Crystal, Symmetry, System, Method, Density of states within about 0.4 eV of the Fermi level [states/eV per atom]
orthorhombic ordered TiSi0.5Ge0.5, "Pmmm, no. 47", "neutral germanium-on-silicon antisite (GeSi), periodic cell with 32 atoms", DFT (r2SCAN), 0.560
tetragonal Ti2MoAl5, "P4/mmm, no. 123", "neutral molybdenum vacancy defect (VMo), periodic cell with 32 atoms", DFT-LDA, 0.693
orthorhombic Zr3CoSi2, "Pnma, no. 62", -, hybrid DFT (HSE06), 0.469
hexagonal TaNbCAs, "P-6m2, no. 187", "bismuth on the arsenic site (BiAs) (next to 6 Nb), 1 out of 8", r2SCAN+rVV10, 0.334